Calculated properties

1. CaCr₂F₁₂ (P1̄, No. 2): r²SCAN+U+rVV10 electron effective mass m* 12.00 m0
2. AlCaSr (Pnma, No. 62): r²SCAN (ρλ)_max (worst transport axis) 153 ×10⁻¹⁶ Ω m²